Simulation summary

Crystal & Symmetry & Case & Method & Result \\
\hline
Sb2Te3 & P4/nmm, No. 129 & - & r2SCAN+D4 & net magnetic moment 0.00 μB/atom \\
Li2IrP & P63/mmc, No. 194 & - & r2SCAN & calculated band gap 0.00 eV \\
Zr2VCr2Al & Cmcm & - & r2SCAN & density 5.88 g/cm³; energy above competing phases 89 meV/atom; cohesive energy 4.55 eV/atom; states at Fermi level 0.90 per eV per atom \\
CrRuP & Pnma, No. 62 & - & r2SCAN & density 7.63 g/cm³; cohesive energy 5.02 eV/atom \\
Mg2HgF6 & P-31m, No. 162 & - & the RPA on the volume (on PBEsol's orbitals) & volume by the RPA 12.66 Å³ per atom \\
V2F5 & C2/c, No. 15 & - & r2SCAN+U+rVV10 & density 3.93 g/cm³; energy above competing phases 23 meV/atom; states at Fermi level 0.46 per eV per atom \\
TlNbO3 & R-3 & - & PBEsol & calculated least direct gap 2.80 eV \\
La5Te4Br2 & R-3m & - & vdW-DF3-opt2 & calculated band gap 0.00 eV \\
KB3O4F2 & P21 & - & PBE & net magnetic moment 0.00 μB/atom \\
Y4RhC2O & P63/mmc, No. 194 & double counting: fixed, kelvin: 600 & PBEsol+DMFT at 600 K with a fixed double counting & magnetic ions' share of the states at the poorer edge of the gap by DMFT, taken as 0 if there is no gap or a wide band sets it 0.0 % \\
NaMnH3 & R-3m, No. 166 & - & r2SCAN+rVV10 & volume 9.8 Å³/atom \\
NaTcO(PO4) & C2/c, No. 15 & - & r2SCAN & formation energy -2.15 eV/atom \\